Computed values

Compound; Symmetry; System; Method; Result
MnSeO3; P21/c, monoclinic; (011) surface plane, O termination above Mn and SeO2; r2SCAN+U; outward displacement of the outermost O atoms relative to the slab centre -0.06 Å
Gd2Re3B6; C2/c; (110) surface, ending in GdB over ReB; DFT-r2SCAN; "outward displacement of the outermost B atoms relative to the slab centre -0.16 Å; outward displacement of the outermost Gd atoms relative to the slab centre 0.00 Å"